Simulation summary

The etch step HBr(g) → Br (on 1 Ge) + H (on 1 O) (HBr splitting its H-Br bond, starting over Ge and O) on pristine rutile GeO2(110) (1.07 nm² cell) was studied in r2SCAN+rVV10 (remark: sensitive to the slab's thickness), where its calculated gap of the thin slab with its surface states (before the step) equals 2.26 eV and its calculated gap of the thin slab with its surface states (with the products adsorbed) equals 2.14 eV. Cu interstitial at the (111) ISF in germanium (Fd-3m, No. 227) (charge +1) was studied in r2SCAN (VASP) (remark: not checked against measurements), where its segregation energy (on the lowest site in the fault, negative if bound) equals -0.149 eV.